Computed values

wurtzite beryllium selenide, Se self-interstitial (Se_i) by HSE06 => charge-state transition level (2+/1+) referenced to the VBM 0.27 eV, charge-state transition level (2+/1+) under the CBM 3.86 eV, charge-state transition level (1+/0) referenced to the VBM 0.49 eV, charge-state transition level (1+/0) under the CBM 3.63 eV, charge-state transition level (0/2-) referenced to the VBM 2.95 eV, charge-state transition level (0/2-) under the CBM 1.17 eV
Sr2Hf3O8 in C2/m, Tm-for-Sr substitution (Tm_Sr) by r²SCAN with HSE06 band edges (remark: further charges may be stable; 4f levels left out) => charge-state transition level (1+/0) referenced to the VBM 5.20 eV, charge-state transition level (1+/0) under the CBM 0.75 eV
c-silicon, Al–Au defect pair (Al_Si–Au_Si) by r2SCAN => charge-state transition level (1+/0) referenced to the VBM 0.06 eV, charge-state transition level (0/1-) referenced to the VBM 0.42 eV, charge-state transition level (1-/2-) referenced to the VBM 0.80 eV
Li4InAsO6 in C2, antisite Li on the In sublattice (Li_In) by HSE06 => charge-state transition level (0/1-) referenced to the VBM 1.06 eV, charge-state transition level (0/1-) under the CBM 3.83 eV, charge-state transition level (1-/2-) referenced to the VBM 1.23 eV, charge-state transition level (1-/2-) under the CBM 3.66 eV
Cd3TeS2 in Fdd2, S monovacancy (V_S), at (0, 0, 0.14), Wyckoff 8a by DD-RSH-CAM (remark: further charges may be stable) => charge-state transition level (2+/0) referenced to the VBM 1.26 eV, charge-state transition level (2+/0) under the CBM 0.83 eV
ABW-type RbAlSiO4, Ti-for-Al substitution (Ti_Al) by HSE06 => charge-state transition level (1+/0) referenced to the VBM 4.18 eV, charge-state transition level (1+/0) under the CBM 2.07 eV
SrMg2N2 in P-3m1, Mg self-interstitial (Mg_i) by DD-RSH-CAM (remark: further charges may be stable) => charge-state transition level (2+/1+) referenced to the VBM 3.28 eV, charge-state transition level (2+/1+) under the CBM 0.05 eV, charge-state transition level (1+/0) referenced to the VBM 3.32 eV, charge-state transition level (1+/0) under the CBM 0.01 eV
half-Heusler TbPtSb, Se-for-Sb substitution (Se_Sb) by r²SCAN with HSE06 band edges (remark: further charges may be stable; 4f levels left out) => charge-state transition level (1+/0) referenced to the VBM 0.81 eV, charge-state transition level (1+/0) under the CBM 0.00 eV